At the transition-state theory on r2SCAN+rVV10 level, the reaction Mo(CO)6 → Mo(CO)5* + CO* at a full inhibitor layer of hexanethiol (bound by HexSH → C6H13* + S* + ½ H2; 2.6 per nm²) on bare Mo(110) (1.54 nm² cell, gas at 10 Pa) (remark: not checked against measurements; from a constrained structure, not a true saddle; other bonds change too; the inhibitors move aside, over an unknown barrier; the top may be a constrained point on the way into the layer; with estimated vibrations) shows an Arrhenius activation energy of the reaction from the adsorbed state at 250 °C of 0.53 eV, a log10(A / s⁻¹) for the reaction from the adsorbed state at 250 °C of 10.8, a log10 k$_{fwd}$ (k$_{fwd}$ in s⁻¹, adsorbed reactant) at 250 °C of 5.7, a log10 of the rate constant of the reverse reaction in s⁻¹ at 250 °C of -1.6 and a log10 of the gross forward rate per site in s⁻¹ at 250 °C, not corrected for the reverse reaction of -1.8. According to transition-state theory on optB88-vdW//r2SCAN+rVV10, the reaction Hf(NEtMe)4 → C12H31HfN4* + H* (by C-H scission; Hf(NEtMe)4 = tetrakis(ethylmethylamido)hafnium) at a full inhibitor layer of acetic acid (bound by AcOH → C2H3O2* + ½ H2; 6.7 per nm²), less one molecule per cell, on bare Cu(111) surface (1.48 nm² cell, gas at 10 Pa) (remark: not checked against measurements; an unconfirmed saddle; the inhibitors move aside, over an unknown barrier; with estimated vibrations) has an Arrhenius activation energy of the reaction from the adsorbed state at 250 °C of 1.34 eV, a log10 k$_{fwd}$ (k$_{fwd}$ in s⁻¹, adsorbed reactant) at 250 °C of -0.5 and a log10 of the reaction probability per impingement at T = 250 °C of -12.6. At the transition-state theory on rev-vdW-DF2//r2SCAN+rVV10 level, the reaction O-H* + Hf(NO3)4 → O-Hf(NO3)3* + HNO3 on amorphous HfO$_{2}$ with 6.7×10¹⁴ OH/cm² (1.19 nm² cell, gas at 10 Pa) (remark: this method missed its lab check on sticking probabilities; a lower, reacted state exists; one patch of a glass that a learned potential made) shows an Arrhenius activation energy of the reaction from the adsorbed state at 250 °C of 0.92 eV, a log10 k$_{fwd}$ (k$_{fwd}$ in s⁻¹, adsorbed reactant) at 250 °C of 4.2, a log10 of the rate constant of the reverse reaction in s⁻¹ at 250 °C of 10.0 and a log10 of the reaction probability per impingement at T = 250 °C of 0.0. At the transition-state theory on optB88-vdW//r2SCAN+rVV10 level, the reaction Ru(tmm)(CO)3 → Ru(tmm)(CO)2* + CO* (Ru(tmm)(CO)3 = tricarbonyl(trimethylenemethane)ruthenium) at a full inhibitor layer of N,N-dimethylaniline (bound by PhNMe2 → C8H10N* + ½ H2; 1.9 per nm²) on bare Ru(0001) surface (1.57 nm² cell, gas at 10 Pa) (remark: not checked against measurements; from a constrained structure, not a true saddle; the inhibitors move aside, over an unknown barrier; the top may be a constrained point on the way into the layer; with estimated vibrations) shows an Arrhenius activation energy of the reaction from the adsorbed state at 250 °C of 1.36 eV, a log10 k$_{fwd}$ (k$_{fwd}$ in s⁻¹, adsorbed reactant) at 250 °C of -0.6, a log10 of the rate constant of the reverse reaction in s⁻¹ at 250 °C of -4.1 and a log10 of the reaction probability per impingement at T = 250 °C of -12.8. At the transition-state theory on r2SCAN+rVV10 level, the reaction Mo(MeCp)(CO)2(NO) → Mo(MeCp)(CO)(NO)* + CO (Mo(MeCp)(CO)2(NO) = dicarbonyl(methylcyclopentadienyl)(nitrosyl)molybdenum) on AlN(0001) with 3/4 ML NH$_{2}$ and 1/4 ML NH$_{3}$ on the top-layer Al atoms (1.00 nm² cell, gas at 10 Pa) (remark: this method missed its lab check on sticking probabilities; the polar slab has an unscreened field) shows an Arrhenius activation energy of the reaction from the adsorbed state at 250 °C of 1.69 eV, a log10(A / s⁻¹) for the reaction from the adsorbed state at 250 °C of 12.8, a log10 k$_{fwd}$ (k$_{fwd}$ in s⁻¹, adsorbed reactant) at 250 °C of -3.5, a log10 of the rate constant of the reverse reaction in s⁻¹ at 250 °C of 6.4 and a log10 of the reaction probability per impingement at T = 250 °C of -15.5. At the transition-state theory on rev-vdW-DF2//r2SCAN+rVV10 level, the reaction MoO2Cl2 → MoO2Cl* + Cl* at a full inhibitor layer of acetylacetone (enol) (bound by Hacac → C5H7O2* + ½ H2; 3.4 per nm²) on bare TiN(100) (1.78 nm² cell, gas at 10 Pa) (remark: not checked against measurements; the adsorbed precursor is ionized, so this holds only at about one per cell; with estimated vibrations) shows an Arrhenius activation energy of the reaction from the adsorbed state at 400 °C of 1.45 eV, a log10 k$_{fwd}$ (k$_{fwd}$ in s⁻¹, adsorbed reactant) at 400 °C of -0.3 and a log10 of the gross forward rate per site in s⁻¹ at 400 °C, not corrected for the reverse reaction of -7.1. According to transition-state theory on optB88-vdW//r2SCAN+rVV10, the reaction [C2H5O]* + Hf(NMe2)4 → NMe2* + [C2H5O]Hf(NMe2)3 (Hf(NMe2)4 = tetrakis(dimethylamido)hafnium) at a full inhibitor layer of ethanol (bound by EtOH + OH* → C2H5O* + H2O; 5.4 per nm²) on amorphous Al$_{2}$O$_{3}$ with 7.2×10¹⁴ OH/cm² (1.11 nm² cell, gas at 10 Pa) (remark: not checked against measurements; from a constrained structure, not a true saddle; one patch of a glass that a learned potential made; the products lie above the transition state; the slab has a lower form; with estimated vibrations) has an Arrhenius activation energy of the reaction from the adsorbed state at 250 °C of 1.18 eV, a log10 k$_{fwd}$ (k$_{fwd}$ in s⁻¹, adsorbed reactant) at 250 °C of -1.4 and a log10 of the reaction probability per impingement at T = 250 °C of -11.4. At the transition-state theory on HSE06-D3(BJ)//r2SCAN+rVV10 level, the reaction O-H* + SiMe2(NMe2)2 → O-SiMe2(NMe2)* + HNMe2 (SiMe2(NMe2)2 = bis(dimethylamino)dimethylsilane) on amorphous Ta$_{2}$O$_{5}$ with 4.7×10¹⁴ OH/cm² (1.27 nm² cell, gas at 10 Pa) (remark: r2SCAN+rVV10 missed its lab check on sticking probabilities; a lower path may exist; one patch of a glass that a learned potential made; the saddle may be that of another motion; the slab has a lower form; with estimated vibrations) shows an Arrhenius activation energy of the reaction from the adsorbed state at 250 °C of 0.61 eV, a log10 k$_{fwd}$ (k$_{fwd}$ in s⁻¹, adsorbed reactant) at 250 °C of 8.6, a log10 of the rate constant of the reverse reaction in s⁻¹ at 250 °C of 2.1 and a log10 of the reaction probability per impingement at T = 250 °C of 0.0. At the transition-state theory on optB88-vdW//r2SCAN+rVV10 level, the reaction [C4H10O3P]H* + Hf(NMe2)4 → [C4H10O3P]Hf(NMe2)3* + HNMe2 (Hf(NMe2)4 = tetrakis(dimethylamido)hafnium) at a full inhibitor layer of butylphosphonic acid (bound by BuPO3H2 → PC4H10O3* + H*; 3.8 per nm²) on bare C54-TiSi$_{2}$(001) slab (1.57 nm² cell, gas at 10 Pa) (remark: not checked against measurements; from a constrained structure, not a true saddle; other bonds change too; the slab has a lower form; the top may be a constrained point on the way into the layer; with estimated vibrations) shows an Arrhenius activation energy of the reaction from the adsorbed state at 250 °C of 0.28 eV, a log10 k$_{fwd}$ (k$_{fwd}$ in s⁻¹, adsorbed reactant) at 250 °C of 5.8, a log10 of the rate constant of the reverse reaction in s⁻¹ at 250 °C of 6.4 and a log10 of the reaction probability per impingement at T = 250 °C of -3.4. According to transition-state theory on optB88-vdW//r2SCAN+rVV10, the reaction O-H* + Mo(cht)(CO)3 → O-Mo(CO)3(cht·H)* (Mo(cht)(CO)3 = tricarbonyl(cycloheptatriene)molybdenum) on amorphous SiO$_{2}$ with 4.1×10¹⁴ OH/cm² (1.45 nm² cell, gas at 10 Pa) (remark: r2SCAN+rVV10 missed its lab check on sticking probabilities; a lower path may exist; one patch of a glass that a learned potential made; the slab has a lower form) has an Arrhenius activation energy of the reaction from the adsorbed state at 250 °C of 1.01 eV, a log10 k$_{fwd}$ (k$_{fwd}$ in s⁻¹, adsorbed reactant) at 250 °C of 4.1, a log10 of the rate constant of the reverse reaction in s⁻¹ at 250 °C of 3.7 and a log10 of the gross forward rate per site in s⁻¹ at 250 °C, not corrected for the reverse reaction of 1.3. According to transition-state theory on rev-vdW-DF2//r2SCAN+rVV10, the reaction SiH2(NEt2)2 → SiH(NEt2)2* + H* (SiH2(NEt2)2 = bis(diethylamino)silane) at a full inhibitor layer of (dimethylamino)trimethylsilane (bound by SiMe3(NMe2) → SiC5H14N* + ½ H2; 2.0 per nm²), less one molecule per cell, on bare W(110) surface (1.48 nm² cell, gas at 10 Pa) (remark: not checked against measurements; with estimated vibrations) has an Arrhenius activation energy of the reaction from the adsorbed state at 250 °C of 0.04 eV, a log10 k$_{fwd}$ (k$_{fwd}$ in s⁻¹, adsorbed reactant) at 250 °C of 12.7, a log10 of the rate constant of the reverse reaction in s⁻¹ at 250 °C of 11.1 and a log10 of the reaction probability per impingement at T = 250 °C of 0.0. At the transition-state theory on HSE06-D3(BJ)//r2SCAN+rVV10 level, the reaction [CHO2]* + Ru(tmm)(CO)3 → [CHO2]Ru(tmm)(CO)2* + CO (Ru(tmm)(CO)3 = tricarbonyl(trimethylenemethane)ruthenium) at a full inhibitor layer of HCOOH (bound by HCOOH + NH2* → CHO2* + NH3; 4.3 per nm²), less one molecule per cell, on a-Si$_{3}$N$_{4}$ with 4.3 NH$_{2}$/nm² and 4.3 NH/nm² (1.16 nm² cell, gas at 10 Pa) (remark: not checked against measurements; its edge-sharing tetrahedra may be unusually reactive; one patch of a glass that a learned potential made; the slab has a lower form; with estimated vibrations) shows an Arrhenius activation energy of the reaction from the adsorbed state at 250 °C of 1.66 eV, a log10 k$_{fwd}$ (k$_{fwd}$ in s⁻¹, adsorbed reactant) at 250 °C of -2.6, a log10 of the rate constant of the reverse reaction in s⁻¹ at 250 °C of 6.9, an Arrhenius activation energy for desorption of the gaseous product at 250 °C of 0.15 eV, a log10 of the rate coefficient for desorption of the gaseous product in s⁻¹ at 250 °C of 12.8 and a log10 of the reaction probability per impingement at T = 250 °C of -14.8. At the transition-state theory on optB88-vdW//r2SCAN+rVV10 level, the reaction Si-H* + SiH3Cl → Si-Cl* + SiH4 on Si(110), with one H on each top Si atom (1.25 nm² cell, gas at 10 Pa) (remark: r2SCAN+rVV10 missed its lab check on sticking probabilities) shows an Arrhenius activation energy of the reaction from the adsorbed state at 250 °C of 1.76 eV, a log10 k$_{fwd}$ (k$_{fwd}$ in s⁻¹, adsorbed reactant) at 250 °C of -5.6, a log10 of the rate constant of the reverse reaction in s⁻¹ at 250 °C of -7.0 and a log10 of the reaction probability per impingement at T = 250 °C of -18.5.